- amorphous InGaZnO4, O atom (bonded to 2 In and 1 Ga; 3.40 Å from the defect) at interstitial H (charge +1; as a hydroxyl; nearest metals Ga at 2.4 Å, Zn at 2.5 Å, In at 2.7 Å, Ga at 2.8 Å and In at 3.1 Å): DFT (r2SCAN) (remark: such values missed their lab check; a learned potential made the glass) ¹⁷O quadrupolar coupling constant C_Q 5.26 MHz, asymmetry parameter η of the electric field gradient tensor 0.48